1. Ca2Pt3PdZn4 [P-4m2], Cd substituting for Zn (site 2 of 3), 1 in 16: PET-OMat-S (machine-learned potential) substitutional energy 0.49 eV
2. TaWN(11-20) [P3m1], 4.6 Å thick: r2SCAN meta-GGA surface energy γ 2.43 J/m2
3. RhCoAl2(110) [Fm-3m], 8.2 Å thick: r2SCAN meta-GGA surface energy γ 2.19 J/m2
4. Hf4Zr3N8 [C2/m], Mo dopant on a Zr site (MoZr) (site 2 of 2), 1-in-6 replacement: N12 (remark: doubtful: it includes the strain energy of another functional's geometry) substitutional energy 3.16 eV
5. Cs8Rb2KNaAs4 [Imm2]: r2SCAN meta-GGA (remark: doubtful: it includes the strain energy of another functional's geometry) formation enthalpy -0.42 eV per atom
6. ScZrS [P4/nmm], (100) surface, 3.6 Å film: DFT (PBEsol) work function Φ 3.33 eV
7. zinc blende AlN, Mn dopant on an Al site (MnAl), 1-in-27 replacement: DFT (PBEsol) theoretical largest spacing between adjacent energy levels near the Fermi level 1.003 eV, theoretical HOMO-LUMO gap 0.000 eV [experimental value: undoped AlN (zincblende, F-43m): band gap = 5.34 eV]
8. TiNb4(100) [C2/m], 13.4 Å thick: N12 density of electronic states g(E) within roughly 0.2 eV on either side of the Fermi level 1.444 states/eV per atom